With vdW-DF-cx, we obtain for CaCu2Zn2 in I4/mmm a density of electronic states g(E) within roughly 0.4 eV on either side of the Fermi level of 0.458 states/eV per atom.

With HSE, we obtain for Sr_Ca (site 1 of 2) in Ca2RuAgO6 in R3 (site fraction 1/14) a ΔE_sub of 0.3 eV.